Simulation summary

Al2SiO5 (space group Pnnm), at 16 GPa
functional: r²SCAN0
calculated Eg (direct): 8.288 eV
median ħω of optical transitions: 17.22 eV
experiment: Al2SiO5 (andalusite, Pnnm) at ambient pressure: band gap = 9.2 eV (300 K, normal-incidence specular reflectance)

Pb2MgSnSe2S2 (space group Pm), on the lattice of Pb2CdSnSe2S2
functional: N12-SX
calculated Eg (direct): 0.213 eV

C20H14F4O4 (space group P-1, #2)
functional: MN15-L
calculated Eg (direct): 2.779 eV

AgAlO2 (silver aluminum oxide) (space group P6_3/mmc, #194)
functional: MS2
calculated Eg (direct): 2.840 eV